Crystal & Symmetry & System & Functional & Remark & Magnetization M [μB per atom] \\
\hline
orthorhombic MnCo$_{3}$B$_{2}$ & Fmm2, no. 42 & - & r2SCAN & - & 1.10 \\
cubic VFe$_{3}$ & Pm$\bar{3}$m, no. 221 & +1% strain along [111], no Poisson relaxation & LDA & doubtful & 0.96 \\
tetragonal ordered MnAl$_{0.25}$In$_{0.75}$ & I4/mmm, no. 139 & - & r2SCAN & - & 1.80 \\
tetragonal Pd$_{3}$FeZn$_{2}$ & P4/mmm, no. 123 & using the Pd$_{3}$FeCu$_{2}$ cell parameters & HSE06 & - & 0.62 \\